Simulation summary

LDA predicts that orthorhombic Ni4GeSi3 [#25] has a density of states within about 0.4 eV of the Fermi level of 0.301 states/eV per atom.
r2SCAN+D3(BJ) predicts that a neutral Se-on-S antisite in TaWSSe3 [P3m1] (24-atom cell) has a density of states within about 0.4 eV of the Fermi level of 0.336 states/eV per atom.
r²SCAN predicts that ZrNbCN [P4/mmm] has a density of states within about 0.4 eV of the Fermi level of 0.360 states/eV per atom.
AM05 gives Zr substituting for Nb (site 1 of 2) in HfNbAlC [P-6m2] (25% Zr) a density of states within about 0.4 eV of the Fermi level of 0.341 states/eV per atom.
GGA-PBE predicts that zinc incorporated on the iron sublattice in tetragonal FeCoNi [#107] (site fraction 1/9) has a density of states within about 0.4 eV of the Fermi level of 1.059 states/eV per atom, a spin polarisation near the Fermi level of -61.33 %, a net spin moment of the cell of 41.13 μB and a largest spin moment on one atom of 2.605 μB.
GGA-PBE gives monoclinic In6Al [#12] a density of states within about 0.4 eV of the Fermi level of 0.448 states/eV per atom.
BLYP predicts that SrCaPd2In [Cc] has a density of states within about 0.4 eV of the Fermi level of 0.465 states/eV per atom.
GGA-PBE predicts that SnPb3 [Cm] has a density of states within about 0.4 eV of the Fermi level of 0.299 states/eV per atom.
r²SCAN gives orthorhombic Ru5Pt3 [#25] a density of states within about 0.4 eV of the Fermi level of 1.143 states/eV per atom.
optB88-vdW predicts that a neutral silicon vacancy defect in rhombohedral TaSiC2 [#160] (supercell of 28 atoms) has a density of states within about 0.4 eV of the Fermi level of 0.276 states/eV per atom.
r²SCAN predicts that neutral nitrogen in an interstitial position in orthorhombic OsRu3B8 [#38] (supercell of 36 atoms) has a density of states within about 0.4 eV of the Fermi level of 0.191 states/eV per atom.
LDA gives trigonal TaNbAl10 [#149] (remark: doubtful) a density of states within about 0.4 eV of the Fermi level of 0.492 states/eV per atom.